Simulation summary

DFT (PBEsol) predicts that trigonal Ta5W in P-3m1 (at 16 GPa) (remark: without LO-TO splitting) has a highest optical phonon frequency at Γ of 201 1/cm. DFT (PBEsol) predicts that tetragonal MgTl2SiSe4 in I-42m (+2% biaxial strain in the (001) plane) (remark: without LO-TO splitting) has a highest optical phonon frequency at Γ of 404 1/cm.